When monoclinic Cr(PO₄)F [C2/c] is calculated with r2SCAN+U, the mean atoms-in-molecules (AIM) charge on Cr is 2.23 e, the mean atoms-in-molecules (AIM) charge on P is 3.90 e, the mean atoms-in-molecules (AIM) charge on O is -1.37 e and the mean atoms-in-molecules (AIM) charge on F is -0.67 e.
We ran r2SCAN on orthorhombic SrCaMnS₃ [Pnma] and found that its mean atoms-in-molecules (AIM) charge on Sr is 1.53 e, its mean atoms-in-molecules (AIM) charge on Ca is 1.54 e, its mean atoms-in-molecules (AIM) charge on Mn is 1.14 e and its mean atoms-in-molecules (AIM) charge on S is -1.40 e.
When K3Tb(PO4)2 [P21/m] is calculated with r2SCAN, the mean atoms-in-molecules (AIM) charge on K is 0.86 e, the mean atoms-in-molecules (AIM) charge on Tb is 2.31 e, the mean atoms-in-molecules (AIM) charge on P is 3.86 e and the mean atoms-in-molecules (AIM) charge on O is -1.58 e.
We ran r2SCAN on tetragonal Co₂FeSi [P4/mmm] and found that its mean atoms-in-molecules (AIM) charge on Co is -0.35 e, its mean atoms-in-molecules (AIM) charge on Fe is 0.39 e and its mean atoms-in-molecules (AIM) charge on Si is 0.30 e.
When orthorhombic Cs₃Br₂Cl [Immm] is calculated with r2SCAN+rVV10, the mean atoms-in-molecules (AIM) charge on Cs is 0.84 e, the mean atoms-in-molecules (AIM) charge on Br is -0.83 e and the mean atoms-in-molecules (AIM) charge on Cl is -0.86 e.
We ran r2SCAN+rVV10 on CsSmCdTe3 [Cmcm] and found that its mean atoms-in-molecules (AIM) charge on Cs is 0.79 e, its mean atoms-in-molecules (AIM) charge on Sm is 1.78 e, its mean atoms-in-molecules (AIM) charge on Cd is 0.48 e and its mean atoms-in-molecules (AIM) charge on Te is -1.01 e.
When MgAu4Al [C2/m] is calculated with r2SCAN, the mean atoms-in-molecules (AIM) charge on Mg is 1.65 e, the mean atoms-in-molecules (AIM) charge on Au is -0.91 e and the mean atoms-in-molecules (AIM) charge on Al is 1.99 e.
We ran r2SCAN on rhombohedral AgPd₆Se₈ [R-3] and found that its mean atoms-in-molecules (AIM) charge on Ag is 0.41 e, its mean atoms-in-molecules (AIM) charge on Pd is 0.22 e and its mean atoms-in-molecules (AIM) charge on Se is -0.22 e.
When Sc3Zn4Ge2 [P-62m] is calculated with r2SCAN, the mean atoms-in-molecules (AIM) charge on Sc is 1.49 e, the mean atoms-in-molecules (AIM) charge on Zn is -0.36 e and the mean atoms-in-molecules (AIM) charge on Ge is -1.51 e.
We ran r2SCAN on HfTi2NiPd3As4 [Pm] and found that its mean atoms-in-molecules (AIM) charge on Hf is 1.68 e, its mean atoms-in-molecules (AIM) charge on Ti is 1.47 e, its mean atoms-in-molecules (AIM) charge on Ni is -0.15 e, its mean atoms-in-molecules (AIM) charge on Pd is -0.42 e and its mean atoms-in-molecules (AIM) charge on As is -0.80 e.
When hexagonal YPdP [P6₃/mmc] is calculated with r2SCAN, the mean atoms-in-molecules (AIM) charge on Y is 1.83 e, the mean atoms-in-molecules (AIM) charge on Pd is -0.75 e and the mean atoms-in-molecules (AIM) charge on P is -1.08 e.
We ran r2SCAN on orthorhombic CaY₂Au [Cmcm] and found that its mean atoms-in-molecules (AIM) charge on Ca is 1.23 e, its mean atoms-in-molecules (AIM) charge on Y is 0.72 e and its mean atoms-in-molecules (AIM) charge on Au is -2.67 e.
When monoclinic Mg₄Pd₂Sn₃ [C2/m] is calculated with r2SCAN, the mean atoms-in-molecules (AIM) charge on Mg is 1.53 e, the mean atoms-in-molecules (AIM) charge on Pd is -1.63 e and the mean atoms-in-molecules (AIM) charge on Sn is -0.95 e.
When orthorhombic Np₂Au₃Al₄Si₂ [Cmmm] is calculated with r2SCAN, the mean atoms-in-molecules (AIM) charge on Np is 1.49 e, the mean atoms-in-molecules (AIM) charge on Au is -3.05 e, the mean atoms-in-molecules (AIM) charge on Al is 1.82 e and the mean atoms-in-molecules (AIM) charge on Si is -0.54 e.
When monoclinic Ta₄BSe₅ [C2/m] is calculated with r2SCAN, the mean atoms-in-molecules (AIM) charge on Ta is 1.60 e, the mean atoms-in-molecules (AIM) charge on B is -1.89 e and the mean atoms-in-molecules (AIM) charge on Se is -0.90 e.
We ran r2SCAN on Ca3HfNb3N8 [R-3m] and found that its mean atoms-in-molecules (AIM) charge on Ca is 1.43 e, its mean atoms-in-molecules (AIM) charge on Hf is 2.31 e, its mean atoms-in-molecules (AIM) charge on Nb is 2.34 e and its mean atoms-in-molecules (AIM) charge on N is -1.71 e.
We ran r2SCAN on tetragonal HfZnGe [I4/mmm] and found that its mean atoms-in-molecules (AIM) charge on Hf is 1.47 e, its mean atoms-in-molecules (AIM) charge on Zn is -0.09 e and its mean atoms-in-molecules (AIM) charge on Ge is -1.39 e.
When monoclinic CsAuTl [P2₁/c] is calculated with r2SCAN, the mean atoms-in-molecules (AIM) charge on Cs is 0.72 e, the mean atoms-in-molecules (AIM) charge on Au is -0.76 e and the mean atoms-in-molecules (AIM) charge on Tl is 0.04 e.
We ran r2SCAN+rVV10 on tetragonal YZrBi [P4/nmm] and found that its mean atoms-in-molecules (AIM) charge on Y is 1.45 e, its mean atoms-in-molecules (AIM) charge on Zr is 0.50 e and its mean atoms-in-molecules (AIM) charge on Bi is -1.95 e.
When tetragonal ordered SnTe₀.₂Se₀.₈ [I4] is calculated with r2SCAN+rVV10, the mean atoms-in-molecules (AIM) charge on Sn is 0.86 e, the mean atoms-in-molecules (AIM) charge on Te is -0.69 e and the mean atoms-in-molecules (AIM) charge on Se is -0.90 e.
When monoclinic Zr₂Ni₂Zn₃ [C2/m] is calculated with r2SCAN, the mean atoms-in-molecules (AIM) charge on Zr is 1.48 e, the mean atoms-in-molecules (AIM) charge on Ni is -1.06 e and the mean atoms-in-molecules (AIM) charge on Zn is -0.28 e.
When Zr4RhSi [P4/mcc] is calculated with r2SCAN, the mean atoms-in-molecules (AIM) charge on Zr is 0.87 e, the mean atoms-in-molecules (AIM) charge on Rh is -1.76 e and the mean atoms-in-molecules (AIM) charge on Si is -1.71 e.
We ran r2SCAN on Y5Ga3 [P4/ncc] and found that its mean atoms-in-molecules (AIM) charge on Y is 1.37 e and its mean atoms-in-molecules (AIM) charge on Ga is -2.25 e.
We ran r2SCAN on orthorhombic CaCrNb₂N₄ [Cmcm] and found that its mean atoms-in-molecules (AIM) charge on Ca is 1.47 e, its mean atoms-in-molecules (AIM) charge on Cr is 1.29 e, its mean atoms-in-molecules (AIM) charge on Nb is 1.96 e and its mean atoms-in-molecules (AIM) charge on N is -1.67 e.